With GGA-PBEsol, we obtain for a neutral vacancy on the aluminum sublattice (4-fold site) in GaAlO$_{3}$ in Cm (30-atom cell, from the pure elements) an energy of formation of 12.39 eV.
With GGA-PBE, we obtain for the (110) face of IrNiCuAl$_{3}$ in P4mm (6.3 Å film) an electronic density of states near the Fermi level (within about 0.2 eV) of 0.553 states/eV per atom.